First-principles data

Hf (P63/mmc), slip by 1/3[-12-10] on (10-11) / RPBE on r²SCAN geometries (remark: not checked against measurements) / γus (normal and lateral relaxation) 786 mJ/m²
FeB-type TiSi (Pnma) / optB88-vdW//rev-vdW-DF2 / enthalpy of formation at 298 K (harmonic approximation) -0.695 eV per atom
Mo(110) (clean surface), surface Mo atom (bonded to 10 Mo, and to Al of the adsorbate; 0.1 Å below the adsorbate-free surface's top heavy atom; one of 2 alike) beside the adsorbed product of the step AlMe3 → AlMe2* + Me*, coverage = 0.89/nm2 / r²SCAN ΔSCF on r²SCAN+rVV10 geometries (remark: its lab check passed, but had no case like this; the product may have lower forms) / BE(Mo 3d5/2) relative to the Fermi edge with single-line experimental calibration 227.49 eV / binding energy offset of the molybdenum 3d5/2 photoemission peak from the substrate's own peak -0.40 eV / initial-state contribution to the Mo 3d5/2 core-level shift relative to the substrate peak -0.32 eV / final-state relaxation term in BE(Mo 3d5/2) − BE(substrate Mo 3d5/2) -0.08 eV
electron-induced loss of a singly charged hydrogen cation from gas-phase CHFCl2 leaving neutral CFCl2 and 2 free electrons / B2GP-PLYP-D3(BJ)//ωB97X-D3(BJ) (remark: this method's mean absolute error is over its lab check's limit) / 0 K thermochemical threshold energy 17.61 eV
3-atom Zn cluster on the bare m-HfO2(-111) surface, no reaction with the surface / rev-vdW-DF2 (remark: the same calculation in r2SCAN+rVV10 missed its lab check) / energy of the heaped or upright form less the flat-lying form 0.24 eV
monoclinic (P21/c) HfO2 with Ti on 6.25% of the cation sites, clamped to the polar phase's (111) plane at 0% biaxial strain, in its own lowest orientation, one quasi-random Hf30Ti2O64 cell / r²SCAN+rVV10 (remark: the monoclinic phase is strongly distorted) / unit-cell volume per cation site 34.63 Å3 / mean in-plane stress (tensile positive) 2.4 GPa
H2S adsorbed on GaAs(100)-(2×2), ending in As dimers with one H each, molecularly adsorbed at 0.78 per nm² / r²SCAN+rVV10 / sum of the net atomic Bader charges over the adsorbate -0.01 e / shift in the local vacuum level above the surface upon adsorption -0.09 eV
amorphous Ga2O3 (a-Ga2O3), O atom (bonded to 3 Ga; 3.02 Å from the defect) at an O vacancy holding one H (charge -1; as H on metal; the missing O was bonded to 3 Ga; nearest metals Ga at 1.7 Å, Ga at 1.9 Å, Ga at 2.3 Å, Ga at 3.4 Å and Ga at 3.6 Å) / r2SCAN meta-GGA (remark: not checked against measurements; a learned potential made the glass; metals trap two of the electrons, and in HSE06 such forms are almost never as stable as charge +1; without the cell's charged background, about 0.2 eV higher per unit of positive charge; with the core hole its sign may differ) / O 1s binding energy shift without final-state effects, relative to the O average in the defect-free film 0.60 eV / O 1s binding energy shift in the initial-state approximation, relative to the same atom without the defect 0.04 eV
wurtzite GaN (P63mc), B on Ga's site next to interstitial H, charge +1, Cs symmetry, local vibrational mode: the 9th highest of 13, mostly of atoms other than the defect's H and B, in a phonon gap / r2SCAN meta-GGA / kinetic energy distribution (KED) fraction for the most strongly contributing of 3 N atoms located 1.52 Å from the defect B 0.41 / fraction of the mode's kinetic energy on an N atom 1.52 Å from the defect's B (2nd largest fraction among 3 such atoms) 0.38 / squared amplitude of the normalised mass-weighted eigenvector on one N atom at a distance of 1.01 Å from the defect H 0.04 / fraction of the mode's kinetic energy on an N atom 1.52 Å from the defect's B (3rd largest fraction among 3 such atoms) 0.02
I atom loss from gaseous TaO2I to form TaO2 / r²SCAN-D4//ωB97X-D3(BJ) (remark: not checked against measurements) / energy required to break the bond at T = 0 K 3.19 eV
regular O atom near the interface of amorphous Al2O3 on bixbyite In2O3(001), 5.2 Å into the amorphous Al2O3 from interface 1, total charge +1, reaction: among the atoms of O-H, a step that breaks Al-O, Al-O and O-H and forms In-O, Al-O, Al-O, Al-O and O-H / r2SCAN meta-GGA (remark: one path at one site in one model; not checked against measurements) / reaction energy -0.50 eV
interstitial H near the interface of Si3N4 on the polar faces of Al0.25Ga0.75N, 5.8 Å into the Al0.25Ga0.75N from interface 2, the N face, (000-1), of Al0.25Ga0.75N against Si3N4, bonded to 1 N at charge +1, bonded to 3 Al at charge -1, Fermi level at the VBM of Al0.25Ga0.75N, against H2 molecules / r2SCAN meta-GGA (remark: one site in one model; its depth differs with its charge; not checked against measurements) / ΔHf (q = -1) 4.18 eV
gas-phase dissociative electron attachment e⁻ + GeCl4(py) → GeCl3(py)⁻ (as loosely held pieces) + Cl, py: pyridine / r²SCAN-D4//ωB97X-D3(BJ) (remark: not checked against measurements) / 0 K thermochemical threshold energy -0.21 eV
Ta2Co (I4/mcm), relaxed using the r2SCAN functional / r²SCAN + SOC + Boltzmann transport with a constant relaxation time (remark: the same calculation in r2SCAN missed its lab check on Hall coefficients for a constant mean free path) / 295 K ordinary Hall coeff. (low field, B along a, − for electrons, + for holes) 3.98 ×10⁻¹⁰ m³/C / low-field ordinary RH (295 K, H ∥ c) -2.08 ×10⁻¹⁰ m³/C / directional mean of the ordinary Hall coefficient for ωcτ ≪ 1 at 295 K (RH < 0 for electrons) 1.96 ×10⁻¹⁰ m³/C
RhSi (Pnma), antisite disorder, LRO parameter 0.76, ordered = 1, random = 0, no phonons, orientation-averaged / PBEsol + Kubo-Greenwood (remark: not checked against measurements; the host has few or slow carriers, so it may be off severalfold; the lattice partly rebuilt itself on relaxing; a cell changed shape, which a film might not allow) / residual resistivity ρ0 273 uOhm cm
low quartz (SiO2), C replacing O complexed with Ga replacing Si (CO–GaSi), charge -1, C1 symmetry, atom: the defect's C, with 1 Si and 1 Ga as neighbours / r2SCAN meta-GGA / Einstein wavenumber ν̃_E in the stiffest direction with the remaining atoms held fixed 955 1/cm / single-atom vibrational frequency along the axis of intermediate stiffness with all other atoms frozen 443 1/cm / single-atom vibrational frequency in the softest direction with all other atoms frozen 278 1/cm
Al-terminated RuAl(100) with one Ru atom 4.3 Å below the surface replaced by Pt / r²SCAN+rVV10 on rescaled rev-vdW-DF2 geometries (remark: the same calculation in rev-vdW-DF2 missed its lab check on pure metals) / formation energy of substitutional Pt on the Ru site (referenced to the elemental solids) -1.51 eV
reaction MoHF2(g) + e⁻ → MoF2⁺(g) + H(g) + 2e⁻ / PBE0-D3(BJ)//ωB97X-D3(BJ) (remark: not checked against measurements) / 0 K thermochemical threshold energy 11.37 eV
amorphous 10:1:1 indium-gallium-zinc oxide, O atom (bonded to 3 In; 3.15 Å from the defect) at an O vacancy holding two H (charge +2; as one H on metal and a hydroxyl; the missing O was bonded to 4 In; nearest metals In at 2.1 Å, In at 2.2 Å, In at 2.3 Å, In at 2.3 Å and In at 3.4 Å) / r2SCAN meta-GGA (remark: not checked against measurements; a learned potential made the glass; without the cell's charged background, about 0.2 eV higher per unit of positive charge; with the core hole its sign may differ) / O 1s binding energy shift without final-state effects, relative to the O average in the defect-free film 0.01 eV / O 1s binding energy shift in the initial-state approximation, relative to the same atom without the defect 0.13 eV
amorphous 3:1:2 indium-gallium-zinc oxide, In atom (with a share of the trapped electrons; neighbours O at 2.16, 2.16, 2.21, 2.29 and 2.29 Å; nearest metal In at 2.96 Å; 1.89 Å from the defect) at an O vacancy (charge 0; the missing O was bonded to 2 In and 1 Ga; nearest metals In at 1.7 Å, In at 1.9 Å, Ga at 2.3 Å, In at 3.3 Å and In at 3.7 Å) / r2SCAN meta-GGA (remark: such values missed their lab check, which had only other elements; a learned potential made the glass; it may ionize in a larger cell) / nuclear quadrupole interaction constant C_Q(¹¹⁵In) 146 MHz / EFG asymmetry parameter η 0.12
Al2O3 (R-3c), corundum lattice, balanced biaxial tensile strain parallel to (0001), unconstrained out of plane / r2SCAN meta-GGA (remark: past the first instability in r2SCAN) / true stress averaged over the two in-plane directions at ε_biax = 21% 53.5 GPa / true stress averaged over the two in-plane directions at ε_biax = 22% 53.0 GPa
amorphous 1:1:4 indium-gallium-zinc oxide, Ga atom (bonded to 4 O; 2.99 Å from the defect) at interstitial H (charge -1; as H on metal; nearest metals Zn at 1.7 Å, Zn at 1.7 Å, In at 2.8 Å, Ga at 3.0 Å and Zn at 3.4 Å) / HSE06 on r²SCAN geometries (remark: such values missed their lab check; a learned potential made the glass; usually not the lowest form at this charge; the sign means little, as η is near 1) / C_Q (e²qQ/h) of ⁷¹Ga -6.4 MHz
non-crystalline Ta2O5 with 4.7 surface OH groups per square nanometer, inhibitor layer of (dimethylamino)trimethylsilane (bound by SiMe3(NMe2) + H* → SiC3H9* + C2H7N), grafting density 0.8 molecules/nm², 1.27 nm² simulation cell / r²SCAN+rVV10 (remark: one patch of a glass that a learned potential made; the slab has a lower form) / HOMO level of the slab relative to vacuum -6.54 eV / slab CBM position on the absolute (vacuum) energy scale -2.77 eV
reaction Al(N(CH3)2)3* + Ti(N(CH3)2)2Cl2* → Al(N(CH3)2)3Cl* + Ti(N(CH3)2)2Cl* on Al-terminated γ-TiAl(110) / rev-vdW-DF2 (remark: this method missed its lab check) / activation barrier from reactants adsorbed at infinite separation 1.57 eV
MgCp2 adsorbed on bare amorphous InGaZnO4, molecularly adsorbed at 0.86 per nm² / r²SCAN+rVV10 (remark: partly dissociated, with a bond stretched by over 18%; one small patch, and a learned potential made the glass; at best metastable, as a reacted form is lower in r2SCAN+rVV10) / minimum C-Ga distance between adsorbate C and surface Ga 2.28 Å / minimum C-Zn distance between adsorbate C and surface Zn 2.15 Å / minimum Mg-O distance between adsorbate Mg and surface O 1.93 Å / largest Δd(Mg-C) on adsorption 1.812 Å / largest change in carbon-carbon bond length on adsorption -0.030 Å
Ti solute at the Σ9 (221)[1-10] STGB in fcc Rh, solute in place of Rh, solute density per area 2.31 nm⁻² / r²SCAN + Landauer transport (remark: this method missed its lab check on pure metals' clean boundaries; may not be converged) / ΔRA relative to the clean boundary 0.118 fΩ m² / RA product 0.523 fΩ m² / ⟨R⟩, average electron reflection probability 54.1 % / Landauer conductance per unit area 1.035 ×10¹⁵ S/m²
hydroxylated monoclinic ZrO2(-111), with 2.3 terminal OH, 2.3 bridging OH and 2.3 H2O per nm², band of the wag of OH2 bonded to Zr (mixed with the rock of OH2 bonded to Zr; 3 modes per cell), 1.3 nm² cell / r²SCAN+rVV10 / fraction of the band's vibrational character from the assigned motion 48 %
amorphous indium-zinc oxide (1:1 In:Zn), O atom (bonded to 1 In and 2 Zn; 3.31 Å from the defect) at an O vacancy (charge +2; the missing O was bonded to 1 In and 3 Zn; nearest metals Zn at 2.0 Å, Zn at 2.2 Å, Zn at 2.5 Å, In at 2.6 Å and Zn at 3.4 Å) / LAK on r²SCAN geometries (remark: such values missed their lab check; a learned potential made the glass) / ¹⁷O quadrupole coupling C_Q (eQV_zz/h) 4.73 MHz
interstitial H in the SiO2/Si(111) interface region, 2.0 Å into the amorphous SiO2 from interface 2, bonded to 1 O at charge +1, bonded to 1 H at charge -1, Fermi level at the VBM of Si, against H2 molecules / HISS (remark: one site in one model; the defect moves or rebonds away from this site; not checked against measurements) / ΔHf (q = 0) 1.34 eV / ΔHf (q = -1) 2.68 eV
two-atom system of uncharged Co and Sb in free space, lowest-energy state found, separate α and β spatial orbitals / scalar-relativistic MP2 (remark: less sure, as one determinant describes the pair poorly; unlike r2SCAN's) / net unpaired electron count at an internuclear distance of 1.2 Å 0.00
bixbyite In2O3, C interstitial (C_i), under the most favourable growth conditions for the dopant, Δμ_C = 0 eV relative to the elemental phase / r²SCAN with HSE06 band edges (remark: a lower state may be missing; an unsure finite-size correction; not checked against measurements) / defect formation energy of the +4 charge state for EF at the valence band edge -5.63 eV / formation energy for EF in the middle of the band gap -0.42 eV
AlN, layered hexagonal, buckling suppressed by constraint, Sc dopant on 8.33% of cation sites, film constrained in plane to the (0001) net of the wurtzite phase, equibiaxial strain -1%, alloy modeled by one Al44Sc4N48 SQS / GGA-PBEsol (remark: not checked against measurements) / unit-cell parameter a 3.119 Å / unit-cell parameter c 4.464 Å